WC predicts that CrHg₆ (space group Fm3̄m, cubic) has a net moment of 0.56 μB per atom.